DFT results

crystal; system; method; remark; distance between the attacked B and the leaving N [Å]; r(B_attacked–O_molecule) [Å]; r(O_mol···H_transferred) [Å]; internuclear distance r from the migrating H to the leaving-group N [Å]
amorphous SiBCN with 8% H (modelled as Si28B24N54C8H10); reaction B-N + H2O → B-OH + H-N of one molecule with one B-N bond, at one 1.51 Å bond picked as typical, with the attacked B bonded to 2 N and 1 C, and the leaving N to 1 B and 2 Si at angles of 124° and 140° to the bond, in the product; r2SCAN+rVV10; the glass is a bond-switching model; 2.62; 1.37; 2.15; 1.01